Simulation summary

Boltzmann equation in the hybrid HSE06, with Pd's mass set to 63.5 gives orthorhombic CuPdO$_2$ (Pmna, No. 53) (temperature: 300, mass of: Pd, mass: 63.5) (remark: without scattering by spins) a ⟨κ$_l$⟩ (300 K, BTE, HSE06, one element assigned a different mass) of 66.09 W/(m·K), a κ$_L$ along the highest-κ$_L$ direction with one element's mass modified (BTE, HSE06, 300 K) of 69.85 W/(m·K), a smallest eigenvalue of κ$_{lat}$ (HSE06, phonon BTE, T = 300 K, one element's mass altered) of 60.20 W/(m·K), a phonon thermal conductivity anisotropy (highest/lowest direction) at 300 K from the Boltzmann equation in HSE06, with mass substitution on one element of 1.16, an isotopically pure κ$_{lat}$ at 300 K (orientational average, phonon BTE, HSE06, mass substitution on one element) of 69.12 W/(m·K) and a κ$_L$ along a at 300 K (HSE06 BTE, one element's mass changed) of 60.20 W/(m·K).
Boltzmann equation in the hybrid HSE06, with Pt's mass set to 69.7 gives Pt2Ga2O7 (C2/m) (temperature: 300, mass of: Pt, mass: 69.7) a ⟨κ$_l$⟩ (300 K, BTE, HSE06, one element assigned a different mass) of 20.87 W/(m·K), a κ$_L$ along the highest-κ$_L$ direction with one element's mass modified (BTE, HSE06, 300 K) of 42.42 W/(m·K), a smallest eigenvalue of κ$_{lat}$ (HSE06, phonon BTE, T = 300 K, one element's mass altered) of 4.36 W/(m·K), a phonon thermal conductivity anisotropy (highest/lowest direction) at 300 K from the Boltzmann equation in HSE06, with mass substitution on one element of 9.73, an isotopically pure κ$_{lat}$ at 300 K (orientational average, phonon BTE, HSE06, mass substitution on one element) of 21.07 W/(m·K) and a mean relative phonon linewidth at 300 K (BTE, HSE06, one element's mass changed) of 0.89 %.
Boltzmann equation in the hybrid HSE06, with Zn's mass set to 24.3 gives tetragonal K$_2$ZnV$_2$O$_7$ (P$\bar{4}$2$_1$m, No. 113) (temperature: 300, mass of: Zn, mass: 24.3) a ⟨κ$_l$⟩ (300 K, BTE, HSE06, one element assigned a different mass) of 1.17 W/(m·K), a κ$_L$ along the highest-κ$_L$ direction with one element's mass modified (BTE, HSE06, 300 K) of 1.45 W/(m·K), a smallest eigenvalue of κ$_{lat}$ (HSE06, phonon BTE, T = 300 K, one element's mass altered) of 0.61 W/(m·K), a phonon thermal conductivity anisotropy (highest/lowest direction) at 300 K from the Boltzmann equation in HSE06, with mass substitution on one element of 2.39, an isotopically pure κ$_{lat}$ at 300 K (orientational average, phonon BTE, HSE06, mass substitution on one element) of 1.18 W/(m·K) and a mean relative phonon linewidth at 300 K (BTE, HSE06, one element's mass changed) of 5.78 %.
Boltzmann equation in the hybrid HSE06, with Pt's mass set to 47.9 gives orthorhombic Pt$_2$TiO$_6$ (P2$_1$2$_1$2, No. 18) (temperature: 300, mass of: Pt, mass: 47.9) a ⟨κ$_l$⟩ (300 K, BTE, HSE06, one element assigned a different mass) of 8.09 W/(m·K), a κ$_L$ along the highest-κ$_L$ direction with one element's mass modified (BTE, HSE06, 300 K) of 9.03 W/(m·K), a smallest eigenvalue of κ$_{lat}$ (HSE06, phonon BTE, T = 300 K, one element's mass altered) of 7.42 W/(m·K), a phonon thermal conductivity anisotropy (highest/lowest direction) at 300 K from the Boltzmann equation in HSE06, with mass substitution on one element of 1.22, an isotopically pure κ$_{lat}$ at 300 K (orientational average, phonon BTE, HSE06, mass substitution on one element) of 8.13 W/(m·K) and a mean relative phonon linewidth at 300 K (BTE, HSE06, one element's mass changed) of 2.06 %.
Boltzmann equation in the hybrid HSE06, with Tl's mass set to 39 predicts that TlBaLaSi3O9 (P-1) (temperature: 300, mass of: Tl, mass: 39.0) has a ⟨κ$_l$⟩ (300 K, BTE, HSE06, one element assigned a different mass) of 0.90 W/(m·K), a κ$_L$ along the highest-κ$_L$ direction with one element's mass modified (BTE, HSE06, 300 K) of 1.02 W/(m·K), a smallest eigenvalue of κ$_{lat}$ (HSE06, phonon BTE, T = 300 K, one element's mass altered) of 0.81 W/(m·K), a phonon thermal conductivity anisotropy (highest/lowest direction) at 300 K from the Boltzmann equation in HSE06, with mass substitution on one element of 1.25, an isotopically pure κ$_{lat}$ at 300 K (orientational average, phonon BTE, HSE06, mass substitution on one element) of 0.90 W/(m·K) and a mean relative phonon linewidth at 300 K (BTE, HSE06, one element's mass changed) of 4.49 %.
Boltzmann equation in the hybrid HSE06, with N's mass set to 4 gives rocksalt YN (Fm$\bar{3}$m, No. 225) (temperature: 300, mass of: N, mass: 4.0) a ⟨κ$_l$⟩ (300 K, BTE, HSE06, one element assigned a different mass) of 41.58 W/(m·K), a κ$_L$ along the highest-κ$_L$ direction with one element's mass modified (BTE, HSE06, 300 K) of 41.58 W/(m·K), a smallest eigenvalue of κ$_{lat}$ (HSE06, phonon BTE, T = 300 K, one element's mass altered) of 41.58 W/(m·K), a phonon thermal conductivity anisotropy (highest/lowest direction) at 300 K from the Boltzmann equation in HSE06, with mass substitution on one element of 1.00, an isotopically pure κ$_{lat}$ at 300 K (orientational average, phonon BTE, HSE06, mass substitution on one element) of 41.58 W/(m·K) and a mean relative phonon linewidth at 300 K (BTE, HSE06, one element's mass changed) of 1.21 %.
Boltzmann equation in the hybrid HSE06, with N's mass set to 6 gives rocksalt LuN (temperature: 300, mass of: N, mass: 6.0) a ⟨κ$_l$⟩ (300 K, BTE, HSE06, one element assigned a different mass) of 35.07 W/(m·K), a κ$_L$ along the highest-κ$_L$ direction with one element's mass modified (BTE, HSE06, 300 K) of 35.07 W/(m·K), a smallest eigenvalue of κ$_{lat}$ (HSE06, phonon BTE, T = 300 K, one element's mass altered) of 35.07 W/(m·K), a phonon thermal conductivity anisotropy (highest/lowest direction) at 300 K from the Boltzmann equation in HSE06, with mass substitution on one element of 1.00, an isotopically pure κ$_{lat}$ at 300 K (orientational average, phonon BTE, HSE06, mass substitution on one element) of 35.09 W/(m·K) and a mean relative phonon linewidth at 300 K (BTE, HSE06, one element's mass changed) of 1.34 %.